[anisotropic Eliashberg theory in r2SCAN] NbTi2C3 (space group P-3m1, No. 164), spin-orbit: if heavy: anisotropic Eliashberg T_c (r2SCAN, with any spin-orbit correction) = 3.3 K
[anisotropic Eliashberg theory in r2SCAN] Nb2H3 (space group Fdd2), spin-orbit: if heavy: anisotropic Eliashberg T_c (r2SCAN, with any spin-orbit correction) = 14.0 K
[anisotropic Eliashberg theory in r2SCAN] Y3CN (space group Imm2), spin-orbit: if heavy: anisotropic Eliashberg T_c (r2SCAN, with any spin-orbit correction) = 0.0 K
[anisotropic Eliashberg theory in r2SCAN] Mg3B2O2 (space group R-3m): anisotropic Eliashberg T_c (r2SCAN, with any spin-orbit correction) = 31.2 K
[anisotropic Eliashberg theory in r2SCAN] Cu7RuH6 (space group Fm-3m, No. 225), spin-orbit: if heavy: anisotropic Eliashberg T_c (r2SCAN, with any spin-orbit correction) = 8.4 K
[anisotropic Eliashberg theory in r2SCAN] V2C (space group P-3m1, No. 164): anisotropic Eliashberg T_c (r2SCAN, with any spin-orbit correction) = 0.0 K
[anisotropic Eliashberg theory in r2SCAN] Nb3B2 (space group P4/mbm, No. 127): anisotropic Eliashberg T_c (r2SCAN, with any spin-orbit correction) = 0.0 K
[anisotropic Eliashberg theory in r2SCAN] Sc4Se3S (space group R-3m, No. 166), spin-orbit: if heavy: anisotropic Eliashberg T_c (r2SCAN, with any spin-orbit correction) = 3.3 K
[anisotropic Eliashberg theory in r2SCAN] Sc4YO (space group Cmcm, No. 63): anisotropic Eliashberg T_c (r2SCAN, with any spin-orbit correction) = 0.9 K
[anisotropic Eliashberg theory in r2SCAN] Mg2B2O (space group R-3m, No. 166), spin-orbit: if heavy: anisotropic Eliashberg T_c (r2SCAN, with any spin-orbit correction) = 34.3 K
[anisotropic Eliashberg theory in r2SCAN] Ru3Ti3AsP2 (space group P3, No. 143), spin-orbit: if heavy: anisotropic Eliashberg T_c (r2SCAN, with any spin-orbit correction) = 24.2 K
[anisotropic Eliashberg theory in r2SCAN] In3O (space group P-3m1, No. 164): anisotropic Eliashberg T_c (r2SCAN, with any spin-orbit correction) = 3.8 K
[anisotropic Eliashberg theory in r2SCAN] CuPdLi2H6 (space group Fm-3m, No. 225), spin-orbit: if heavy: anisotropic Eliashberg T_c (r2SCAN, with any spin-orbit correction) = 29.6 K
[anisotropic Eliashberg theory in r2SCAN] Ti4NbC3N2 (space group Immm): anisotropic Eliashberg T_c (r2SCAN, with any spin-orbit correction) = 7.1 K
[anisotropic Eliashberg theory in r2SCAN] Al2GaZn2 (space group I4/mmm, No. 139), spin-orbit: if heavy: anisotropic Eliashberg T_c (r2SCAN, with any spin-orbit correction) = 2.5 K
[anisotropic Eliashberg theory in r2SCAN] BaMgBe4 (space group P6/mmm), spin-orbit: if heavy: anisotropic Eliashberg T_c (r2SCAN, with any spin-orbit correction) = 2.2 K
[anisotropic Eliashberg theory in r2SCAN] MoNb2Se (space group P4mm, No. 99): anisotropic Eliashberg T_c (r2SCAN, with any spin-orbit correction) = 9.7 K
[anisotropic Eliashberg theory in r2SCAN] La3S4 (space group I-43d), spin-orbit: if heavy: anisotropic Eliashberg T_c (r2SCAN, with any spin-orbit correction) = 16.0 K
[anisotropic Eliashberg theory in r2SCAN] AlZr3C (space group Cmcm, No. 63): anisotropic Eliashberg T_c (r2SCAN, with any spin-orbit correction) = 0.6 K
[anisotropic Eliashberg theory in r2SCAN] V3BN (space group Pnma, No. 62): anisotropic Eliashberg T_c (r2SCAN, with any spin-orbit correction) = 1.5 K
[anisotropic Eliashberg theory in r2SCAN] RuMgScH6 (space group F-43m, No. 216), spin-orbit: if heavy: anisotropic Eliashberg T_c (r2SCAN, with any spin-orbit correction) = 35.8 K
[anisotropic Eliashberg theory in r2SCAN] Al6TiSc (space group Fm-3m, No. 225), spin-orbit: if heavy: anisotropic Eliashberg T_c (r2SCAN, with any spin-orbit correction) = 0.0 K
[anisotropic Eliashberg theory in r2SCAN] Sc3SiS2 (space group Immm, No. 71): anisotropic Eliashberg T_c (r2SCAN, with any spin-orbit correction) = 0.0 K
[anisotropic Eliashberg theory in r2SCAN] Zn2BeNb4Ti (space group I4/mcm, No. 140), spin-orbit: if heavy: anisotropic Eliashberg T_c (r2SCAN, with any spin-orbit correction) = 4.5 K